Simulation summary

| Compound | Space group | System | Functional | Calculated band gap [eV] |
|---|---|---|---|---|
| Li2Ta2OSF8 | P4/n | - | r2SCANh | 4.5 |
| Hf2(CN2)F6 | P4_2/mcm | - | r2SCANh | 3.9 |
| Cu3AsO4 | Pc | no spin | r2SCAN+U | 0.4 |
| lutetium gallium oxide LuGaO3 | P6_3cm | - | HSE06 | 4.6 |